Simulation summary

When tetragonal ZrNb$_{2}$CN$_{2}$ in I4/mmm (+1.5% isotropic strain within the (110) plane) is calculated with MACE-MPA-0 (machine-learned potential), the V/N is 12 Å3/atom.
When trigonal SrCd$_{2}$As$_{2}$ in P$\bar{3}$m1 is calculated with DFT-PBEsol, the V/N is 25 Å3/atom.
When trigonal In$_{4}$Te$_{2}$SeS in P3m1 (-1.5% isotropic strain within the (0001) plane) is calculated with vdW-DF-C09, the V/N is 31 Å3/atom.
We ran PBE+D3(BJ) on monoclinic InGa$_{3}$As$_{4}$ in Cm (+1.6% isotropic strain within the (100) plane) and found that its V/N is 25 Å3/atom.